Simulation summary

Task: estimate the r²SCAN result for Cs2HgS2 (Pbam).
Answer: electronic permittivity by r2SCAN 3.67

Q: What does r²SCAN give for BaBr2 (P-6)?
A: The electronic permittivity by r2SCAN is 3.51.